First-principles data

We ran DFT (r2SCAN) on Al substituting for Ru at the asymmetric 35.4° grain boundary (1 -4 1)/(-11 -4 5) (Σ27) in CsCl-type RuAl (lowest arrangement found, 7.06 antisite atoms per nm²) (remark: not checked against measurements; a lower structure may exist; may depend on the cell's size) and found that its segregation energy from a substitutional site in bulk RuAl (negative if bound) (mean per antisite atom) is -0.73 eV.